Crystal	Symmetry	System	Functional	Remark	Result
amorphous mixed oxide of indium, gallium and zinc in the atomic proportions 5:1:3	-	Zn atom (bonded to 4 O; 3.87 Å from the defect) at an O vacancy holding one H (charge +1; as H on metal; the missing O was bonded to 2 In and 1 Zn; nearest metals In at 2.1 Å, In at 2.1 Å, Zn at 2.2 Å, In at 3.2 Å and Zn at 3.2 Å)	LAK on r2SCAN geometries	such values missed their lab check; a learned potential made the glass	⁶⁷Zn quadrupole coupling constant (C_Q) -31.0 MHz
OH-terminated amorphous HfO2 (6.7 OH nm⁻²)	-	Al atom (bonded to 3 C, and to O of the surface) of intact adsorbed AlEt3, coverage 0.84 per nm²	r2SCAN ΔSCF on r2SCAN+rVV10 geometries	its lab check passed, but had no case like this; one small patch, and a learned potential made the glass; its calibration, in a metal, may not carry over	Al 2p3/2 BE (vs. E_vac of the adsorbate-free surface, one-point calibration to experiment) 76.24 eV
SiH2Cl on Si-terminated NiSi2(111)	-	-	rev-vdW-DF2	-	shortest adsorbate-surface Si-Si bond length 2.34 Å; r(Si–H) within the adsorbate 1.49 Å; r(Si–Cl) within the adsorbate 2.08 Å
beta-Si3N4	-	Cd_Si, net spin 1 μB at charge -1 and 0 μB at charge -2	HISS	such values missed their lab check	PL band width W(0 K) for electron capture by the -1 state 0.63 eV; 0 K emission peak width (FWHM) for capture of a VBM hole by the -2 charge state 0.58 eV
gas-phase dissociative electron attachment e⁻ + Mg(iPr)Cl → Mg(iPr) + Cl⁻	-	-	r2SCAN-D4//ωB97X-D3(BJ)	not checked against measurements	thermodynamic threshold (T = 0 K) 1.19 eV
P-doped silica glass (PSG, atomic P/Si = 1/8, Si32P4O74 supercell)	-	reaction P-O + NH3 → P-NH2 + H-O of one molecule with one P-O bond, at one 1.56 Å bond picked as typical, with the attacked P bonded to 4 O, and the leaving O to 1 P and 1 Si at an angle of 143° to the bond	rev-vdW-DF2 on r2SCAN+rVV10 geometries	barely checked against measurements; the glass is a bond-switching model; other bonds change too; probably about 0.2 eV too low, to judge by coupled cluster on molecules; the highest of 2 saddles; the H passes by way of another atom; includes the molecule's move from another atom, where it may react more easily; a higher saddle may lie on the way	activation energy relative to the molecule's lowest-energy state next to the bond 1.98 eV
adsorbate-free, TiO2-terminated (001) slab of tetragonal SrTiO3	-	etch step *OH + *OH → *O + H2O(g) (H2O forming from OH and a neighbouring OH; once the site has reacted with 2 HBr), 1.21 nm² cell	ωB97M-V//r2SCAN+rVV10	not checked against measurements; other bonds change too; the initial surface may have a lower form	reaction energy to separated products at the most favorable site found 1.56 eV
amorphous InGaZnO4 quenched at 270 K/ps	-	O atom (neighbours Ga at 1.86 Å (which has 4 O), Zn at 1.95 Å (4 O), Zn at 2.06 Å (4 O), Ga at 2.20 Å (4 O); 2.41 Å from the defect) at interstitial H (charge -1; as H on metal; nearest metals Ga at 1.6 Å, Zn at 2.3 Å, Zn at 2.5 Å, In at 3.1 Å and Ga at 3.1 Å)	HSE06 ΔSCF on r2SCAN geometries	not checked against measurements; a learned potential made the glass; usually not the lowest form at this charge; without the cell's charged background, about 0.2 eV higher per unit of positive charge	O 1s core-level binding energy shift relative to the O average in the defect-free film -0.06 eV
hydroxylated bixbyite In2O3(111), with 3.4 bridging OH per nm²	-	reaction O-H* + InMe3 → O-InMe2* + CH4 (first ligand exchange), 1.78 nm² cell	RPBE//r2SCAN+rVV10	r2SCAN+rVV10 missed its lab check on barriers	activation energy from the adsorbed state 0.44 eV; transition-state energy relative to the separated reactants 0.43 eV; reverse activation barrier with an intermediate as starting state 1.21 eV; overall energy barrier including desorption (largest rise from any state to a later one) 0.47 eV
amorphous SiO2 surface with an OH density of 4.1 nm⁻²	-	reaction C4H12NSi* + H2 → C4H13NSi + H* at a full inhibitor layer of bis(dimethylamino)dimethylsilane (bound by SiMe2(NMe2)2 + H* → SiC4H12N* + C2H7N; 2.1 per nm²), 1.45 nm² cell, gas at 10 Pa	transition-state theory on rev-vdW-DF2//r2SCAN+rVV10	r2SCAN+rVV10 missed its lab check on layers' densities and losses; one patch of a glass that a learned potential made; the slab has a lower form	Arrhenius activation energy of the surface reaction starting from the adsorbed state at 250 °C 2.43 eV; log10 of the forward rate constant from the adsorbed state (s⁻¹) at 250 °C -12.1; log10(k_rev/s⁻¹) at 250 °C -1.5; Arrhenius-form activation energy for release of the gaseous product from the surface at 250 °C 0.53 eV; log10 of the desorption rate constant of the gaseous product in s⁻¹ at 250 °C 11.9; log10 of the reaction probability at 250 °C -25.9
p(2×2)-O/Ir(111) (0.25 ML, fcc hollow)	-	surface Ir atom (bonded to 9 Ir, and to N of the adsorbate; 1.2 Å below the adsorbate-free surface's top heavy atom) beside intact adsorbed NH2, coverage 0.98 per nm²	r2SCAN ΔSCF on r2SCAN+rVV10 geometries	-	Ir 4f7/2 core-level binding energy relative to E_F (calibrated against one experimental peak) 60.54 eV; ΔBE(Ir 4f7/2) vs. the substrate peak -0.27 eV; initial-state contribution to the Ir 4f7/2 core-level shift relative to the substrate peak -0.36 eV; relaxation contribution to the Ir 4f7/2 chemical shift with respect to the substrate peak 0.09 eV
cubic BAs	F-43m	interstitial H next to interstitial H, in its lowest form at each charge	HSE	not checked against measurements	relaxation volume in charge state 0 11.5 Å³; slope of the defect formation energy versus biaxial strain in the (001) plane (tensile positive) for charge state 0 -159 meV/%; strain derivative of the defect formation energy for uniaxial stress along [110] (tensile strain positive), charge state 0, minimum over defect orientations -114 meV/%; highest slope of formation energy vs. tensile strain among defect orientations, uniaxial stress along [110], charge 0 -42 meV/%
Si0.5Ge0.5(100)-(2×1) with one F per dimer atom	-	etch step (*Ge)2(*SiF)GeF + F(g) → (*Ge)(*SiF)GeF2 + *Ge• (F• breaking the Ge-Ge back bond), 1.22 nm² cell	r2SCAN+rVV10	its electronic state is in doubt; one random arrangement of the alloy	ΔZPE of reaction (separated reactants → product) 0.04 eV
a-InGaO (In:Ga = 1:2)	-	Ga atom (neighbours O at 1.81, 1.84, 1.93 and 2.14 Å; H at 1.72 Å; nearest metal Ga at 2.78 Å; 1.72 Å from the defect) at an O vacancy holding one H (charge +1; as H on metal; the missing O was bonded to 4 Ga; nearest metals Ga at 1.8 Å, Ga at 2.0 Å, Ga at 2.2 Å, Ga at 2.2 Å and Ga at 3.3 Å)	LAK on r2SCAN geometries	such values missed their lab check; a learned potential made the glass	⁷¹Ga NMR quadrupolar coupling parameter C_Q -25.9 MHz; asymmetry parameter of the nuclear quadrupole interaction 0.49
gas-phase DEA reaction SiHF3 + e⁻ → SiHF2 + F⁻	-	-	B2GP-PLYP-D3(BJ)//ωB97X-D3(BJ)	not checked against measurements	thermodynamic threshold (T = 0 K) 3.59 eV
gaseous Co(hfac)2	-	hfac: hexafluoroacetylacetonato	PBE0-D3(BJ)	-	r(Co-O) between the central atom and the ligand 1.933 Å; IAO partial charge of the central Co atom 1.38 e; Bader charge of the central Co atom 1.43 e
clean Ru(0001)	-	reaction Hf(NMe2)4 → Hf(NMe2)3* + NMe2* (Hf(NMe2)4 = tetrakis(dimethylamido)hafnium) at a full inhibitor layer of benzaldehyde (bound by benzaldehyde → C7H5O* + ½ H2; 2.5 per nm²), 1.57 nm² cell	rev-vdW-DF2//r2SCAN+rVV10	not checked against measurements; the inhibitors move aside, over an unknown barrier	reaction energy with the products still adsorbed, referenced to the separated reactants 0.33 eV
bare AlN(10-10)	-	surface Al atom (bonded to 3 N and H; 0.1 Å below the adsorbate-free surface's top heavy atom) beside reacted SiHMe3 (split into C2H7Si (on Al and N) and CH3 (on Al)), coverage 1.08 per nm²	r2SCAN on r2SCAN+rVV10 geometries	other products may be lower	ground-state Bader charge of Al 2.36 e; final-state Bader charge of Al, including the core-hole charge 2.58 e
clean Cu(111)	-	H2 adsorbed on a full inhibitor layer of butylphosphonic acid (bound by BuPO3H2 → PC4H10O3* + ½ H2; 5.4 per nm²), 1.48 nm² cell	r2SCAN+rVV10	includes a rearrangement of the surface	dipole moment change per cell upon adsorption (positive end outward = positive) 0.00 e Å; work function change upon adsorption 0.00 eV; zero-point energy correction to the adsorption energy 0.03 eV; harmonic ΔS of adsorption at 250 °C and 1 bar -43 J/(mol K)
clean NiAl(110) surface	-	surface Al atom (bonded to 6 Ni and 4 Al, and to Ga of the adsorbate; 0.1 Å above the adsorbate-free surface's top heavy atom) beside intact adsorbed GaEt3, coverage 1.08 per nm²	r2SCAN ΔSCF on r2SCAN+rVV10 geometries	its lab check passed, but had no case like this; its calibration, in a metal, may not carry over; at best metastable, as a reacted form is lower	Al 2p3/2 core-level binding energy relative to E_F (calibrated against one experimental peak) 72.76 eV
rutile TiO2 with 2 Y for Ti and 1 O vacancy in 8 formula units	-	lowest arrangement found, (110) film clamped to the lattice of MoO2, space group C2	DFT-LDA	not checked against measurements; the rutile cell is partly reconstructed; functionals give different space groups; for one orientation of the dopants	strain energy relative to the unstrained cell 232.2 meV per formula unit; mean in-plane stress (positive for tension) -0.1 GPa; in-plane misfit strain from the basal lattice constant (tensile positive) 2.52 %; ε_in-plane imposed through lattice constant c (tensile strain positive) -11.03 %
polar o-Hf0.5Zr0.5O2 with 3.12% of the cations replaced by Ca and 1.56% of the O sites left vacant as compensation	-	(001) film at -3% biaxial strain, one quasi-random Zr16Hf15CaO63 cell, single domain, axis 1 the long one and 3 along the polarization as counted from fluorite	r2SCAN+rVV10	functionals disagree widely	e33^clamped-ion 0.66 C m⁻²; e33 − e33^(0), with e33^(0) the clamped-ion term -1.15 C m⁻²
clean W(110)	-	Cl atom (bonded to Hf) of intact adsorbed HfCl4, coverage 0.88 per nm²	r2SCAN+rVV10	-	bonded Cl–Hf distance 2.34 Å; Δz above the uppermost heavy atom of the adsorbate-free surface 4.0 Å
H-covered Ge(111)	-	reaction Si3H8(g) + H* → SiH3* + Si2H6(g) (exchange with a surface group; the two bonds swap partners) at a surface Ge atom, 1.25 nm² cell	rev-vdW-DF2//r2SCAN+rVV10	not checked against measurements	E_ads of the unreacted molecule (negative = bound) -0.31 eV; E(separated products) − E(separated reactants) -0.37 eV; reaction energy from separated reactants to adsorbed products, before desorption -0.61 eV; energy required to desorb the gaseous product 0.24 eV
hexagonal Laves phase ReBe2	-	r2SCAN structure	LAK	-	specific Sharvin conductance, (0001) plane 0.879 ×10¹⁵ S/m²; specific Sharvin conductance, (10-10) plane 0.712 ×10¹⁵ S/m²; specific Sharvin conductance, (11-20) plane 0.712 ×10¹⁵ S/m²; specific Sharvin conductance, (10-11) plane 0.772 ×10¹⁵ S/m²
amorphous Ga2O3 (a-Ga2O3)	-	Ga atom (with a share of the trapped electrons; neighbours O at 1.91, 1.93 and 2.10 Å; nearest metal Ga at 2.48 Å; 3.69 Å from the defect) at interstitial H (charge -1; as a hydroxyl; nearest metals Ga at 2.4 Å, Ga at 2.7 Å, Ga at 3.6 Å, Ga at 3.7 Å and Ga at 3.7 Å)	LAK ΔSCF on r2SCAN geometries	not checked against measurements; a learned potential made the glass; metals trap two of the electrons, and in HSE06 such forms are almost never as stable as charge +1; without the cell's charged background, about 0.2 eV higher per unit of positive charge	Ga 2p core-level binding energy shift relative to the Ga average in the defect-free film -0.62 eV
a-InZnO (In:Zn = 1:5)	-	Zn atom (bonded to 4 O; 3.35 Å from the defect) at an O vacancy (charge 0; the missing O was bonded to 1 In and 3 Zn; nearest metals Zn at 1.6 Å, Zn at 1.7 Å, In at 2.2 Å, Zn at 2.6 Å and Zn at 3.1 Å)	LAK on r2SCAN geometries	such values missed their lab check; a learned potential made the glass	⁶⁷Zn quadrupole coupling constant (C_Q) 24.6 MHz
H adatom on Co/Si-terminated CoSi(100)	-	-	RPBE//rev-vdW-DF2	the same calculation in rev-vdW-DF2 missed its lab check	E_form (ref. H2(g)) -0.12 eV
gas-phase reaction GeHF3 → GeF3 + H	-	-	a collision-limit estimate on CCSD(T)//PBE0-D3(BJ)	not checked against measurements	maximum possible log10 k∞ at 200 °C, k∞ in s⁻¹ -23.9; maximum possible log10 k∞ at 300 °C, k∞ in s⁻¹ -16.8; maximum possible log10 k∞ at 400 °C, k∞ in s⁻¹ -11.8
MgCu2-type Al2Sc	-	r2SCAN structure	PBEsol + Boltzmann transport with a constant relaxation time	the same calculation in r2SCAN missed its lab check on Hall coefficients for a constant mean free path	ordinary Hall coefficient R_0 in the weak-field limit at 295 K (negative for electron-like carriers) 4.28 ×10⁻¹⁰ m³/C
diamond cubic Si	-	Au_Si–C_Si, charge 0, spin 1/2, about Cs symmetry, nucleus: Si with 3 Si at 2.34 to 2.40 Å and 1 Au at 2.47 Å, 3.75 Å from the atom with the most spin, mean of 2 alike	HSE	the isotropic part lacks core polarization	²⁹Si principal hyperfine coupling constant (smallest in magnitude) -22.5 MHz; ²⁹Si A-tensor principal component of second-largest magnitude -24.3 MHz; ²⁹Si A-tensor eigenvalue of greatest magnitude -44.7 MHz
Si-N cleavage reaction in silicon nitride wet etching by aqueous H2F3⁻ (model cluster Si(NH2)3-N(SiH3)2)	-	3 further explicit waters, etchant at 1 mol/L, associative path	r2SCAN-D4/SMD//B3LYP-D4	this method missed its lab check; the change with temperature is unreliable; probably overstates the barrier, as another protonated group would leave first; ωB97M-V's Si-N barriers are far below those from measured etch rates	per-bond log10 TST rate (rate in s⁻¹) for 1 M etchant at T = 80 °C 1.0